Computed values

BiMgO3 in R3, at 300 K | r2SCAN | cubic anharmonicity of the forces at classical thermal amplitudes as a percentage of the harmonic term: 16 | percent 4-phonon contribution to τ⁻¹ of heat-carrying phonons: 6 | tunnelling contribution as a percentage of thermal conductivity: 12
Fe4 Ni1 O8 Zn1 in R3m, no. 160, at 600 K | r2SCAN+U | cubic anharmonicity of the forces at classical thermal amplitudes as a percentage of the harmonic term: 24 | percent 4-phonon contribution to τ⁻¹ of heat-carrying phonons: 9 | tunnelling contribution as a percentage of thermal conductivity: 7
MgAlO(PO4) in P21/c, at 300 K | r2SCAN | cubic anharmonicity of the forces at classical thermal amplitudes as a percentage of the harmonic term: 13 | percent 4-phonon contribution to τ⁻¹ of heat-carrying phonons: 9 | tunnelling contribution as a percentage of thermal conductivity: 6
N4 Ta1 Ti3 in Pm-3m, no. 221, at 300 K | r2SCAN | cubic anharmonicity of the forces at classical thermal amplitudes as a percentage of the harmonic term: 14 | percent 4-phonon contribution to τ⁻¹ of heat-carrying phonons: 24 | tunnelling contribution as a percentage of thermal conductivity: 2
Ba3 Nb1 O1 P3 in Pnma, no. 62, at 600 K | r2SCAN+rVV10 | cubic anharmonicity of the forces at classical thermal amplitudes as a percentage of the harmonic term: 24 | percent 4-phonon contribution to τ⁻¹ of heat-carrying phonons: 8 | tunnelling contribution as a percentage of thermal conductivity: 13
Cl6 Mn1 Rb2 in Fm-3m, no. 225, at 300 K | r2SCAN+U+rVV10 | cubic anharmonicity of the forces at classical thermal amplitudes as a percentage of the harmonic term: 21 | percent 4-phonon contribution to τ⁻¹ of heat-carrying phonons: 22 | tunnelling contribution as a percentage of thermal conductivity: 11
Sr2SiTe2S2 in P21/m, at 300 K | r2SCAN+rVV10 | cubic anharmonicity of the forces at classical thermal amplitudes as a percentage of the harmonic term: 18 | percent 4-phonon contribution to τ⁻¹ of heat-carrying phonons: 12 | tunnelling contribution as a percentage of thermal conductivity: 11
infinite-layer SrFeO2 in P4/mmm, no. 123, at 300 K | r2SCAN+U | cubic anharmonicity of the forces at classical thermal amplitudes as a percentage of the harmonic term: 17 | percent 4-phonon contribution to τ⁻¹ of heat-carrying phonons: 8 | tunnelling contribution as a percentage of thermal conductivity: 4
Ag3Ga2AlSe6 in I-4, at 300 K | r2SCAN | cubic anharmonicity of the forces at classical thermal amplitudes as a percentage of the harmonic term: 21 | percent 4-phonon contribution to τ⁻¹ of heat-carrying phonons: 29
CaFe2O4 in Cmcm, at 600 K | r2SCAN+U | cubic anharmonicity of the forces at classical thermal amplitudes as a percentage of the harmonic term: 21 | percent 4-phonon contribution to τ⁻¹ of heat-carrying phonons: 17 | tunnelling contribution as a percentage of thermal conductivity: 26
Al4 Ba1 F4 O16 Sr11 in P422, no. 89, at 300 K | r2SCAN | cubic anharmonicity of the forces at classical thermal amplitudes as a percentage of the harmonic term: 15 | percent 4-phonon contribution to τ⁻¹ of heat-carrying phonons: 21 | tunnelling contribution as a percentage of thermal conductivity: 37
Al1 Fe1 O5 P1 in P21/c, no. 14, at 300 K | r2SCAN+U | cubic anharmonicity of the forces at classical thermal amplitudes as a percentage of the harmonic term: 13 | percent 4-phonon contribution to τ⁻¹ of heat-carrying phonons: 12 | tunnelling contribution as a percentage of thermal conductivity: 6
Mo1 Ru3 in P-6m2, no. 187, at 600 K | r2SCAN | cubic anharmonicity of the forces at classical thermal amplitudes as a percentage of the harmonic term: 20 | percent 4-phonon contribution to τ⁻¹ of heat-carrying phonons: 20 | tunnelling contribution as a percentage of thermal conductivity: 1
Li4Ba3As4 in Immm, at 600 K | r2SCAN | cubic anharmonicity of the forces at classical thermal amplitudes as a percentage of the harmonic term: 29 | percent 4-phonon contribution to τ⁻¹ of heat-carrying phonons: 18 | tunnelling contribution as a percentage of thermal conductivity: 19
Cr1 O4 Pd1 in Cmmm, no. 65, at 600 K | r2SCAN | cubic anharmonicity of the forces at classical thermal amplitudes as a percentage of the harmonic term: 18 | percent 4-phonon contribution to τ⁻¹ of heat-carrying phonons: 8 | tunnelling contribution as a percentage of thermal conductivity: 2
Ho2 O7 Si2 in Pnma, no. 62, at 300 K | r2SCAN | cubic anharmonicity of the forces at classical thermal amplitudes as a percentage of the harmonic term: 13 | percent 4-phonon contribution to τ⁻¹ of heat-carrying phonons: 4 | tunnelling contribution as a percentage of thermal conductivity: 6